First-principles data

At the HSE level, a neutral V_Cu center (site 3 of 3) in MgCu9Sn2 [C2/m] (periodic cell with 36 atoms) shows a density of electronic states g(E) within roughly 0.4 eV on either side of the Fermi level of 0.277 states/eV per atom.
At the LDA level, YbNiAl [P31m] (remark: doubtful: it relaxed to a cell whose proportions differ from the given one's by over 8%) shows a density of electronic states g(E) within roughly 0.4 eV on either side of the Fermi level of 2.890 states/eV per atom.
According to r²SCAN, an I_Cl center in Cs2TaClBr5 [I4mm] (1/4 substitution) has a density of electronic states g(E) within roughly 0.4 eV on either side of the Fermi level of 0.795 states/eV per atom.
At the r²SCAN level, a neutral V_Sr center in SrHfP2 [R3m] (periodic cell with 28 atoms) shows a density of electronic states g(E) within roughly 0.4 eV on either side of the Fermi level of 0.230 states/eV per atom.